First-principles data

| Formula | Case | Method | Remark | Stable charge state across the Si0.75Ge0.25 band gap [e] |
|---|---|---|---|---|
| an O vacancy near the interface of SiO2 on Si0.75Ge0.25(110) strained to Si | 3.4 Å into the amorphous SiO2 from interface 2, at a site bonded to 2 Si | HISS | one site in one model; shallow levels aren't counted | 0.00 |